DFT results

Compound & Case & Theory & Remark & Result \\
\hline
AlH2(acac)* → AlH2* + acac* on Cu(111) & acac: acetylacetonate & harmonic transition-state theory on RPBE//rev-vdW-DF2 & only an estimate, as no saddle converged; further bonds break past the saddle & log10(k_f/s⁻¹) at 200 °C -13.2; log10(k_f/s⁻¹) at 300 °C -8.5; log10(k_f/s⁻¹) at 400 °C -5.3; log10 of the reverse rate constant in s⁻¹ at 300 °C, per site at unit coverages 9.8; log₁₀ of the surface reaction probability per collision from the gas phase at 300 °C -24.3 \\
loss of one O atom from adsorbed PF2O to the Rh(111) surface, leaving PF2* and O* & - & harmonic transition-state theory on r2SCAN+rVV10//rev-vdW-DF2 & the same calculation in rev-vdW-DF2 missed its lab check on barriers; the slab's lower magnetic state isn't used & log10(k_f/s⁻¹) at 200 °C -3.2; log10(k_f/s⁻¹) at 300 °C -0.4; log10(k_f/s⁻¹) at 400 °C 1.5; log10 of the reverse rate constant in s⁻¹ at 300 °C, per site at unit coverages 2.0 \\
loss of one O atom from adsorbed WO2I2 to the W(110) surface, leaving WOI2* and O* & - & harmonic transition-state theory on RPBE//rev-vdW-DF2 & - & log10(k_f/s⁻¹) at 200 °C 4.6; log10(k_f/s⁻¹) at 300 °C 6.1; log10(k_f/s⁻¹) at 400 °C 7.2; log10 of the reverse rate constant in s⁻¹ at 300 °C, per site at unit coverages 3.1; log₁₀ of the surface reaction probability per collision from the gas phase at 300 °C 0.0 \\
CH3 loss from Si(CH3)2(OC(CF3)(CHC(CF3)(O)))* to give Si(CH3)(OC(CF3)(CHC(CF3)(O)))* and CH3* on Ir(111) & - & harmonic transition-state theory on optB88-vdW//rev-vdW-DF2 & the same calculation in rev-vdW-DF2 missed its lab check on barriers & log10(k_f/s⁻¹) at 200 °C 7.1; log10(k_f/s⁻¹) at 300 °C 8.0; log10(k_f/s⁻¹) at 400 °C 8.6; log10 of the reverse rate constant in s⁻¹ at 300 °C, per site at unit coverages 4.6 \\
elementary step CCHC(O)CCHC* + * → CCHC(C)O* + CHC* on Mo(110) & - & harmonic transition-state theory on RPBE//rev-vdW-DF2 & - & log10(k_f/s⁻¹) at 200 °C 5.9; log10(k_f/s⁻¹) at 300 °C 7.2; log10(k_f/s⁻¹) at 400 °C 8.1; log10 of the reverse rate constant in s⁻¹ at 300 °C, per site at unit coverages 1.6 \\
decomposition of surface-bound CO to atomic C and O on the silicon-terminated (10-12) facet of NbSi2 & - & harmonic transition-state theory on rev-vdW-DF2 & this method missed its lab check on barriers & log10(k_f/s⁻¹) at 200 °C 1.1; log10(k_f/s⁻¹) at 300 °C 2.9; log10(k_f/s⁻¹) at 400 °C 4.2; log₁₀ of the surface reaction probability per collision from the gas phase at 300 °C -0.9 \\
decomposition of adsorbed Mo(HBr)(NH2) to adsorbed Mo(NH2) and HBr over the Mo/N-terminated (001) surface of β-Mo2N & - & harmonic transition-state theory on RPBE//rev-vdW-DF2 & - & log10(k_f/s⁻¹) at 200 °C 7.4; log10(k_f/s⁻¹) at 300 °C 8.3; log10(k_f/s⁻¹) at 400 °C 9.0; log10 of the reverse rate constant in s⁻¹ at 300 °C, per site at unit coverages 10.9 \\
the reaction SiH3Cl* → SiH2Cl* + H* on Si-terminated C49-TiSi2(021) (axes a < c < b) & - & harmonic transition-state theory on rev-vdW-DF2 & this method missed its lab check on barriers; the saddle has no imaginary mode on a rigid slab & log10(k_f/s⁻¹) at 200 °C 11.4; log10(k_f/s⁻¹) at 300 °C 11.5; log10(k_f/s⁻¹) at 400 °C 11.7; log10 of the reverse rate constant in s⁻¹ at 300 °C, per site at unit coverages 3.2; log₁₀ of the surface reaction probability per collision from the gas phase at 300 °C -1.2 \\
the reaction Ru(PhEt)(chd)* + O* → Ru(cyclo[C(CHCH3)CHCHCHCHCH])(chd)* + OH* on Ru(0001) & PhEt: ethylbenzene, chd: 1,3-cyclohexadiene & harmonic transition-state theory on r2SCAN+rVV10//rev-vdW-DF2 & the same calculation in rev-vdW-DF2 missed its lab check on barriers & lg(k_f/s⁻¹) at 200 °C, site-normalised, unit coverages -1.5; lg(k_f/s⁻¹) at 300 °C, site-normalised, unit coverages 1.1; lg(k_f/s⁻¹) at 400 °C, site-normalised, unit coverages 2.9; log10 of the reverse rate constant in s⁻¹ at 300 °C, per site at unit coverages -18.0 \\
reaction Al(dmap)(CH3)* → Al(CH3)* + dmap* on Al/Ni-terminated NiAl(110) & dmap: 1-dimethylamino-2-propoxide & harmonic transition-state theory on r2SCAN+rVV10//rev-vdW-DF2 & the same calculation in rev-vdW-DF2 missed its lab check on barriers; no saddle was found on the path & log10(k_f/s⁻¹) at 200 °C 3.5; log10(k_f/s⁻¹) at 300 °C 5.5; log10(k_f/s⁻¹) at 400 °C 6.8; log10 of the reverse rate constant in s⁻¹ at 300 °C, per site at unit coverages 10.9 \\
transfer of one CH3C(CH2)CH3 ligand from adsorbed Rh(CH3C(CH2)CH3)Cl2 onto the Al/Rh-terminated RhAl(110) surface to leave adsorbed RhCl2 & - & harmonic transition-state theory on r2SCAN+rVV10//rev-vdW-DF2 & the same calculation in rev-vdW-DF2 missed its lab check on barriers; no saddle, as the path falls straight to the products & log10(k_f/s⁻¹) at 200 °C 7.7; log10(k_f/s⁻¹) at 300 °C 8.6; log10(k_f/s⁻¹) at 400 °C 9.3; log10 of the reverse rate constant in s⁻¹ at 300 °C, per site at unit coverages 7.4 \\
the reaction Mo(PF3)6* → Mo(PF3)5* + PF3* on Si-terminated tetragonal MoSi2(112) precovered with 15.7 Si per nm² & 1.65 nm² cell & harmonic transition-state theory on RPBE//rev-vdW-DF2 & the surface itself rearranges; the layer rearranges into a lower form than its reference; the search may have missed a lower arrangement of the layer; the layer is metastable & log10(k_f/s⁻¹) at 200 °C -2.2; log10(k_f/s⁻¹) at 300 °C 0.5; log10(k_f/s⁻¹) at 400 °C 2.4; log10 of the reverse rate constant in s⁻¹ at 300 °C, per site at unit coverages 3.2; log₁₀ of the surface reaction probability per collision from the gas phase at 300 °C -16.3 \\
the reaction CO2* → CO* + O* on Si-terminated CoSi2(111) precovered with 3.6 CO per nm² & 1.12 nm² cell & harmonic transition-state theory on RPBE//rev-vdW-DF2 & - & log10(k_f/s⁻¹) at 200 °C 6.8; log10(k_f/s⁻¹) at 300 °C 8.1; log10(k_f/s⁻¹) at 400 °C 9.0; log10 of the reverse rate constant in s⁻¹ at 300 °C, per site at unit coverages 9.8 \\
surface step H2* + F* → HF* + H* over Al-terminated Al3Ta(110) & - & harmonic transition-state theory on RPBE//rev-vdW-DF2 & - & lg(k_f/s⁻¹) at 200 °C, site-normalised, unit coverages -5.3; lg(k_f/s⁻¹) at 300 °C, site-normalised, unit coverages -2.6; lg(k_f/s⁻¹) at 400 °C, site-normalised, unit coverages -0.7; log10 of the reverse rate constant in s⁻¹ at 300 °C, per site at unit coverages 11.5 \\
reaction Ti(CH3CH(CH3)O)* → Ti* + CH3CH(CH3)O* on N/Ti-terminated TiN(100) & - & harmonic transition-state theory on rev-vdW-DF2 & this method missed its lab check on barriers & log10(k_f/s⁻¹) at 200 °C -2.8; log10(k_f/s⁻¹) at 300 °C -0.1; log10(k_f/s⁻¹) at 400 °C 1.8; log10 of the reverse rate constant in s⁻¹ at 300 °C, per site at unit coverages 10.2 \\
the reaction AlClF2* → AlF2* + Cl* on Al-terminated γ-TiAl(110) & - & harmonic transition-state theory on r2SCAN+rVV10//rev-vdW-DF2 & the same calculation in rev-vdW-DF2 missed its lab check on barriers; the slab's lower magnetic state isn't used & log10(k_f/s⁻¹) at 200 °C 6.8; log10(k_f/s⁻¹) at 300 °C 7.9; log10(k_f/s⁻¹) at 400 °C 8.6; log10 of the reverse rate constant in s⁻¹ at 300 °C, per site at unit coverages 11.9; log₁₀ of the surface reaction probability per collision from the gas phase at 300 °C 0.0 \\
C2H4(a) → 2 CH2(a) over Co(0001) & - & harmonic transition-state theory on RPBE//rev-vdW-DF2 & - & log10(k_f/s⁻¹) at 200 °C 2.3; log10(k_f/s⁻¹) at 300 °C 4.2; log10(k_f/s⁻¹) at 400 °C 5.5; log10 of the reverse rate constant in s⁻¹ at 300 °C, per site at unit coverages 8.7; log₁₀ of the surface reaction probability per collision from the gas phase at 300 °C -10.1 \\
the reaction Ru(EtCp)2* + H* → Ru(EtCp)* + EtCpH* on Al-terminated RuAl(100) & EtCpH: 1-ethylcyclopentadiene & harmonic transition-state theory on RPBE//rev-vdW-DF2 & only an estimate, as no saddle converged & lg(k_f/s⁻¹) at 200 °C, site-normalised, unit coverages -15.0; lg(k_f/s⁻¹) at 300 °C, site-normalised, unit coverages -10.2; lg(k_f/s⁻¹) at 400 °C, site-normalised, unit coverages -6.9; log10 of the reverse rate constant in s⁻¹ at 300 °C, per site at unit coverages -19.9 \\
I abstraction from SiI2N(C(CH3)(NCH(CH3)2))(CH(CH3)2)* by the Ni-terminated δ-Ni2Si(100) surface (axes b < a < c) to form SiIN(C(CH3)(NCH(CH3)2))(CH(CH3)2)* + I* & - & harmonic transition-state theory on optB88-vdW//rev-vdW-DF2 & the same calculation in rev-vdW-DF2 missed its lab check on barriers & log10(k_f/s⁻¹) at 200 °C 10.2; log10(k_f/s⁻¹) at 300 °C 10.5; log10(k_f/s⁻¹) at 400 °C 10.8; log10 of the reverse rate constant in s⁻¹ at 300 °C, per site at unit coverages 1.1 \\
the reaction CH3CH(CH2)NCHCNC(CH2)CH2* + O* → CH3CH(CH)NCHCNC(CH2)CH2* + OH* on Ni(111) & - & harmonic transition-state theory on r2SCAN+rVV10//rev-vdW-DF2 & the same calculation in rev-vdW-DF2 missed its lab check on barriers; its magnetic state may differ from rev-vdW-DF2's & lg(k_f/s⁻¹) at 200 °C, site-normalised, unit coverages 4.4; lg(k_f/s⁻¹) at 300 °C, site-normalised, unit coverages 6.0; lg(k_f/s⁻¹) at 400 °C, site-normalised, unit coverages 7.1; log10 of the reverse rate constant in s⁻¹ at 300 °C, per site at unit coverages 4.6 \\
surface decomposition of CH3CHCH3* to CH3CCH3* + H* on the Si termination of tetragonal-phase WSi2(112) & - & harmonic transition-state theory on RPBE//rev-vdW-DF2 & the barrier may be too low, as DFT didn't follow the whole path & log10(k_f/s⁻¹) at 200 °C -6.3; log10(k_f/s⁻¹) at 300 °C -3.1; log10(k_f/s⁻¹) at 400 °C -0.8; log10 of the reverse rate constant in s⁻¹ at 300 °C, per site at unit coverages 3.1 \\
IrI3* → IrI2* + I* on Al/Ir-terminated IrAl(110) & - & harmonic transition-state theory on optB88-vdW//rev-vdW-DF2 & the same calculation in rev-vdW-DF2 missed its lab check on barriers & log10(k_f/s⁻¹) at 200 °C 11.9; log10(k_f/s⁻¹) at 300 °C 11.9; log10(k_f/s⁻¹) at 400 °C 12.0; log10 of the reverse rate constant in s⁻¹ at 300 °C, per site at unit coverages 8.5 \\
elementary step Pt(CH2)(CH3)* + * → Pt(CH3)* + CH2* on Pt(111) & - & harmonic transition-state theory on RPBE//rev-vdW-DF2 & - & log10(k_f/s⁻¹) at 200 °C 4.0; log10(k_f/s⁻¹) at 300 °C 5.5; log10(k_f/s⁻¹) at 400 °C 6.6; log10 of the reverse rate constant in s⁻¹ at 300 °C, per site at unit coverages 9.0 \\
the reaction CH3CCH* → CH3CC* + H* on Al-terminated Al3Ti(110) & - & harmonic transition-state theory on r2SCAN+rVV10//rev-vdW-DF2 & the same calculation in rev-vdW-DF2 missed its lab check on barriers & log10(k_f/s⁻¹) at 200 °C 5.2; log10(k_f/s⁻¹) at 300 °C 6.7; log10(k_f/s⁻¹) at 400 °C 7.9; log10 of the reverse rate constant in s⁻¹ at 300 °C, per site at unit coverages 10.8; log₁₀ of the surface reaction probability per collision from the gas phase at 300 °C 0.0 \\